Computed values

Q: What does r2SCAN give for Na3Ba3As2Bi [P-62m] (at 4.5 GPa)?
A: The volume is 28.7 Å³/atom.